Computed values

r2SCAN+rVV10 gives NaBa2La5Zn18Si6 (P4/mmm, no. 123) a density of 5.77 g/cm³, an energy above competing phases of 87 meV/atom, a cohesive energy of 3.08 eV/atom and a states at Fermi level of 0.34 per eV per atom.
PBEsol gives LaThB4C2 (R-3m) a density of 7.38 g/cm³, an energy above competing phases of 0 meV/atom and a states at Fermi level of 0.23 per eV per atom.